A two-dimensional crystal of WS₂ (#194) (2 layers) was studied in HSE06, where its calculated minimum vertical band gap equals 2.409 eV. Experimentally, bulk WS2 (P63/mmc) has a smallest direct gap of 2.0 eV (300 K, A exciton transition energy, exciton binding not added).
Within LDA, wurtzite LiCl (101̄0) (3.4 Å film) is found to have a calculated minimum vertical band gap of 5.948 eV. In the lab, bulk LiCl (rock salt, Fm-3m) shows a band gap of 9.4 eV (mostly low-temperature values).
InGaSe₂ (#186) was studied in SCAN, where its calculated minimum vertical band gap equals 0.732 eV.
Within rSCAN, a two-dimensional crystal of BiSbSeTe₂ (#160) (1 layer) is found to have a calculated minimum vertical band gap of 1.255 eV.